| formula | theory | singlet–triplet gap (ET − ES) [kJ/mol] |
|---|---|---|
| gaseous PtCp(OH)3 | ωB97M-V//ωB97X-D3(BJ) | 43.9 |